Simulation summary

When the reaction Hf(NMe2)4 → C8H23HfN4* + H* (by C-H scission; Hf(NMe2)4 = tetrakis(dimethylamido)hafnium) at a full inhibitor layer of 1-hexene (bound by BuCHCH2 → C6H11* + ½ H2; 4.4 per nm²), less one molecule per cell, on bare Ru(0001) (1.57 nm² cell) is calculated with rev-vdW-DF2//r2SCAN+rVV10 (remark: not checked against measurements), the apparent barrier (transition state vs. separated reactants) is 0.48 eV, the Ea from the adsorbed state is 1.34 eV, the shift of the transition-state energy by the inhibitor, inhibited less uninhibited surface, each at its best site is 3.31 eV and the reaction energy before product desorption, relative to the separated reactants is -0.09 eV.
When the reaction Ru(chd)(CO)3 → Ru(CO)3* + chd* (Ru(chd)(CO)3 = tricarbonyl(1,3-cyclohexadiene)ruthenium) at a full inhibitor layer of pyridine (bound by pyridine → C5H4N* + ½ H2; 4.7 per nm²) on bare Cu(111) (1.48 nm² cell) is calculated with rev-vdW-DF2//r2SCAN+rVV10 (remark: not checked against measurements; a surface atom is drawn up, over an unknown barrier; from a constrained structure, not a true saddle), the apparent barrier (transition state vs. separated reactants) is 3.10 eV, the Ea from the adsorbed state is 3.46 eV and the shift of the transition-state energy by the inhibitor, inhibited less uninhibited surface, each at its best site is 3.61 eV.
When the reaction O-H* + Hf(NMe2)4 → O-Hf(NMe2)3* + HNMe2 (Hf(NMe2)4 = tetrakis(dimethylamido)hafnium) at a full inhibitor layer of butanoic acid (bound by nPrCOOH + OH* → C4H7O2* + H2O; 5.0 per nm²), less one molecule per cell, on amorphous HfO2 with 6.7 OH per nm² (1.19 nm² cell) is calculated with rev-vdW-DF2//r2SCAN+rVV10 (remark: not checked against measurements; a surface atom is drawn up, over an unknown barrier; an unconfirmed saddle; one patch of a glass that a learned potential made; the top may be a constrained point on the way into the layer), the apparent barrier (transition state vs. separated reactants) is 0.66 eV, the Ea from the adsorbed state is 1.38 eV and the shift of the transition-state energy by the inhibitor, inhibited less uninhibited surface, each at its best site is 2.33 eV.
When the reaction O-[C3H9Si]* + Co(iPr-amd)2 → O-Co(iPr-amd)* + [C3H9Si]iPr-amd (Co(iPr-amd)2 = bis(N,N'-diisopropylacetamidinato)cobalt) at a full inhibitor layer of (dimethylamino)trimethylsilane (bound by SiMe3(NMe2) + H* → SiC3H9* + C2H7N; 0.7 per nm²) on methylated amorphous SiO2 (a model of SiOCH), with 2.8 Si-CH3 and 1.4 OH per nm² (1.45 nm² cell) is calculated with HSE06-D3(BJ)//r2SCAN+rVV10 (remark: not checked against measurements; one patch of a glass that a learned potential made; the slab may have a lower form), the apparent barrier (transition state vs. separated reactants) is 1.53 eV, the Ea from the adsorbed state is 2.48 eV, the reaction energy before product desorption, relative to the separated reactants is 0.50 eV and the overall reaction energy, separated reactants to separated products is 1.28 eV.
We ran optB88-vdW//r2SCAN+rVV10 on the reaction Hf(NMe2)4 → Hf(NMe2)3* + NMe2* (Hf(NMe2)4 = tetrakis(dimethylamido)hafnium) at a full inhibitor layer of dichlorodimethylsilane (bound by SiMe2Cl2 → SiC2H6* + 2 Cl*; 2.0 per nm²) on clean W(110) surface (lateral cell area: 1.48 nm²) (remark: not checked against measurements; the inhibitors move aside, over an unknown barrier) and found that its apparent barrier (transition state vs. separated reactants) is -0.13 eV, its Ea from the adsorbed state is 0.78 eV, its shift of the transition-state energy by the inhibitor, inhibited less uninhibited surface, each at its best site is 2.83 eV and its reaction energy before product desorption, relative to the separated reactants is -1.17 eV.
When the reaction [C6H5N]H* + AlH3(NMe3) → [C6H5N]AlH2(NMe3)* + H2 (AlH3(NMe3) = trihydrido(trimethylamine)aluminium) at a full inhibitor layer of aniline (bound by aniline → C6H6N* + ½ H2; 4.5 per nm²) on bare TiN(100) (1.78 nm² cell) is calculated with r2SCAN+rVV10 (remark: not checked against measurements), the apparent barrier (transition state vs. separated reactants) is 1.78 eV, the reaction energy before product desorption, relative to the separated reactants is 0.82 eV and the overall reaction energy, separated reactants to separated products is 0.60 eV.